Within r²SCAN+rVV10, Y-doped m-HfO2 (P21/c), 6.25 cat% Y, with 1.56% compensating O vacancies (clamped to the polar phase's (111) plane at +1% biaxial strain, in its own lowest orientation, one quasi-random Hf30Y2O63 cell) is found to have an effective coordination of Y atoms of 6.2, a mean bond distance of Y to its bonded neighbours of 2.233 angstrom, an effective coordination of Hf atoms of 6.6, a mean bond distance of Hf to its bonded neighbours of 2.117 angstrom, an effective coordination of O atoms of 3.4 and a mean bond distance of O to its bonded neighbours of 2.119 angstrom.
Within r²SCAN+rVV10, Y-doped rutile TiO2 with 2 Y replacing Ti and 1 O vacancy per 8 formula units (lowest arrangement found, (110) film at 0% biaxial strain, space group Imm2) (remark: not checked against measurements; for one orientation of the dopants) is found to have an Y-site ECoN of 5.9, a largest deviation of Y from its ideal lattice site of 0.16 angstrom and a largest deviation of O from its ideal lattice site of 0.26 angstrom.
Within r²SCAN+rVV10, the polar Pca2₁ phase of Hf0.5Zr0.5O2 with 6.25 cat.% Y and compensating vacancies on 1.56% of O sites (clamped to the polar phase's (111) plane at +2% biaxial strain, in its own lowest orientation, one quasi-random Hf15Zr15Y2O63 cell) is found to have an effective coordination of Y atoms of 6.4, a mean bond distance of Y to its bonded neighbours of 2.274 angstrom, an effective coordination of Hf atoms of 6.6, a mean bond distance of Hf to its bonded neighbours of 2.141 angstrom, an effective coordination of Zr atoms of 6.5 and a mean bond distance of Zr to its bonded neighbours of 2.149 angstrom.